Q: What does r²SCAN+U give for Mo7Nb8MgO32 (Cm)?
A: The crystal density is 5.67 g/cm^3 and the energy relative to the most stable decomposition products is 21 meV per atom.

Task: estimate the r²SCAN+rVV10 result for silver thioantimonite (P21/c).
Answer: crystal density 5.99 g/cm^3, energy relative to the most stable decomposition products -12 meV per atom and cohesive energy per atom 3.27 eV per atom
Experiment gives Ag3SbS3 (P21/c) a density of 5.94 g/cm³ (pyrostilpnite, measured specific gravity).

Task: estimate the r2SCAN result for FeAl6 (Cmcm).
Answer: crystal density 3.52 g/cm^3, energy relative to the most stable decomposition products 6 meV per atom, cohesive energy per atom 3.87 eV per atom and electronic DOS g(EF) 0.33 per eV per atom
In experiments on it, the density is 3.45 g/cm³ (orthorhombic).

Task: estimate the r2SCAN result for ordered ZnSnSb1.5P0.5 (C2).
Answer: crystal density 5.47 g/cm^3, energy relative to the most stable decomposition products 22 meV per atom and cohesive energy per atom 2.69 eV per atom

Q: What does r2SCAN give for Sc3Tl (P63/mmc)?
A: The crystal density is 6.10 g/cm^3, the energy relative to the most stable decomposition products is -5 meV per atom, the cohesive energy per atom is 3.83 eV per atom and the electronic DOS g(EF) is 0.87 per eV per atom.

Task: estimate the r2SCAN result for MnSc16Ge15O56 (R-3m).
Answer: crystal density 5.17 g/cm^3, energy relative to the most stable decomposition products 0 meV per atom and cohesive energy per atom 6.02 eV per atom

Task: estimate the r²SCAN+rVV10 result for RuLa5Te4 (I4/m).
Answer: crystal density 6.58 g/cm^3, energy relative to the most stable decomposition products 15 meV per atom, cohesive energy per atom 5.30 eV per atom and electronic DOS g(EF) 0.86 per eV per atom

Q: What does r2SCAN give for Au12Cu6Li (R-3)?
A: The crystal density is 15.49 g/cm^3, the energy relative to the most stable decomposition products is 24 meV per atom, the cohesive energy per atom is 3.57 eV per atom and the electronic DOS g(EF) is 0.26 per eV per atom.

Task: estimate the r2SCAN result for zinc-blende ZnS (F-43m).
Answer: crystal density 4.13 g/cm^3, energy relative to the most stable decomposition products -599 meV per atom and cohesive energy per atom 3.19 eV per atom
Measurements on ZnS (F-43m) find a density of 4.079 g/cm³ (cubic, single crystal, 302 K) and a cohesive energy of 609 kJ/mol (zinc blende).

Q: What does r²SCAN+rVV10 give for wolframite-type magnesium tungstate?
A: The crystal density is 6.96 g/cm^3, the energy relative to the most stable decomposition products is -110 meV per atom and the cohesive energy per atom is 6.30 eV per atom.
In the lab, MgWO4 (P2/c) shows a density of 6.89 g/cm³.

Task: estimate the r2SCAN result for ZnTi2V2N3 (P63/mmc).
Answer: crystal density 5.94 g/cm^3, cohesive energy per atom 5.68 eV per atom and electronic DOS g(EF) 0.201 per eV per atom

Q: What does r2SCAN give for NiCoSi4 (R-3m)?
A: The crystal density is 5.03 g/cm^3, the energy relative to the most stable decomposition products is -25 meV per atom, the cohesive energy per atom is 5.10 eV per atom and the electronic DOS g(EF) is 0.17 per eV per atom.